Simulation summary

| formula | system | method | remark | result |
|---|---|---|---|---|
| amorphous indium gallium zinc oxide with an atomic ratio of In:Ga:Zn = 1:3:6 | In atom (neighbours O at 2.08, 2.21, 2.23, 2.24, 2.25 and 2.25 Å; nearest metal Zn at 3.08 Å; 5.99 Å from the defect) at an O vacancy holding one H (charge 0; as H on metal; the missing O was bonded to 1 In, 1 Ga and 2 Zn; nearest metals Ga at 1.9 Å, Zn at 2.0 Å, Zn at 2.3 Å, In at 2.8 Å and Ga at 3.6 Å) | HSE06 on r2SCAN geometries | not checked against measurements; a learned potential made the glass; it may ionize in a larger cell; this method's Ga and In couplings were 30 to 70% too small in two measured radicals; the isotropic part lacks core polarization; this form is never the stable one in HSE06 | isotropic ¹¹⁵In HFCC 45.5 MHz; ¹¹⁵In hyperfine coupling tensor principal component (smallest in magnitude) 45.1 MHz; principal ¹¹⁵In hyperfine coupling constant of intermediate magnitude 45.3 MHz; largest-magnitude principal value of the ¹¹⁵In hyperfine tensor 46.0 MHz |
| initially bare Ag(111), after adsorbing 10.4 N per nm² | reaction N(g) → N(surface), 0.86 nm² cell | r2SCAN+rVV10 | this method missed its lab check; a rebuilt layer, which a real surface needn't reach | integral reaction energy at this coverage, averaged from zero coverage -2.31 eV |